| Formula | Space group | System | Theory | Result |
|---|---|---|---|---|
| Ti5SiSb3 | P63/mcm | - | DFT (PBEsol) | incompressibility 129 GPa |
| Ti3O | P6222 | (20-23) surface | r2SCAN meta-GGA | vacuum work function 3.05 eV |
| RbCs | Pmma | - | r2SCAN meta-GGA | mass density 1.68 g/cc; signed distance to the hull of all other phases (positive above) -4 meV per atom; cohesive energy 0.73 eV atom⁻¹; density of states at the Fermi level 0.74 per eV per atom |
| W15Sn2Bi3 | P4/mmm | - | r²SCAN+rVV10 | mass density 15.53 g/cc; signed distance to the hull of all other phases (positive above) 78 meV per atom; cohesive energy 6.95 eV atom⁻¹; density of states at the Fermi level 0.39 per eV per atom |
| Os2Mn(110) surface | P2/m | - | r2SCAN meta-GGA | vacuum work function 4.77 eV |
| V2Y2Si3O12 | I-42d | - | r²SCAN+U+rVV10 | formation energy per atom -3.21 eV atom⁻¹ |
| zinc-blende RuN | - | non-spin-polarized | r²SCANh | mass density 8.34 g/cc |
| SnKRbCsBS5 | P-1 | - | r²SCAN+rVV10 | formation energy per atom -1.07 eV atom⁻¹ |
| TaTiAgSrO6(2-1-13) surface | R3 | - | r2SCAN meta-GGA | γ_surf 1.06 J/m^2 |
| La2SiSb | Cmcm | - | r2SCAN meta-GGA | mass density 5.68 g/cc; signed distance to the hull of all other phases (positive above) 101 meV per atom; cohesive energy 4.84 eV atom⁻¹; density of states at the Fermi level 0.60 per eV per atom |
| Ga11N11HF | Pmn21 | - | HSE06+D3 | volume per atom 10.9 A^3/atom |
| SnZr(010) surface | Cmcm | - | r2SCAN meta-GGA | vacuum work function 3.50 eV |
| ReNb7Ta7IrO40(-112) surface | P1 | - | r2SCAN meta-GGA | γ_surf 0.86 J/m^2 |
| Fe2Mn4Nb3HfSi2 | Cm | - | r2SCAN meta-GGA | mass density 8.47 g/cc; signed distance to the hull of all other phases (positive above) 24 meV per atom; cohesive energy 5.13 eV atom⁻¹; density of states at the Fermi level 0.70 per eV per atom |
| PdGe2 | Fm-3m | - | r2SCAN meta-GGA | mass density 7.69 g/cc; signed distance to the hull of all other phases (positive above) 148 meV per atom; cohesive energy 4.08 eV atom⁻¹; density of states at the Fermi level 0.34 per eV per atom |
| Ir2YO6 | P-31m | - | r2SCAN meta-GGA | elastic shear modulus 56 GPa; modulus of elasticity 152 GPa |